Calculated properties

A (110) slab of Ca2AuGa (space group P4/mmm, tetragonal) (film thickness 5.0 Å) was studied in r2SCAN, where its workfunction equals 2.9 eV.
A (001) slab of Pd4Ag5 (space group I4/mmm, tetragonal) (film thickness 4.0 Å) was studied in HSE06 (remark: doubtful: the k-mesh, or the interpolation on it, may be too coarse), where its workfunction equals 4.5 eV.
A (010) slab of TaRhP (space group Pnma, orthorhombic) (film thickness 5.6 Å) was studied in r2SCAN, where its workfunction equals 4.6 eV.
A (100) slab of LaPdZnGa2 (space group I-4m2, tetragonal) (film thickness 8.7 Å) was studied in r2SCAN, where its workfunction equals 3.7 eV.
Within PBEsol, a (110) slab of Sr2PdNiAs4 (space group Amm2, orthorhombic) (film thickness 7.8 Å) is found to have a workfunction of 3.7 eV.
A (001) slab of Y2Pd2Cu3 (space group C2/m, monoclinic) (film thickness 11.8 Å) was studied in LDA, where its workfunction equals 4.0 eV.
A (101) slab of B11 TiAg (space group P4/nmm, tetragonal) (film thickness 8.1 Å) was studied in rMS-RPBEl, where its workfunction equals 3.9 eV.
Within r2SCAN, a (11-20) slab of Hf4SbAsP2 (space group P-6m2, hexagonal) (film thickness 9.3 Å) is found to have a workfunction of 4.0 eV.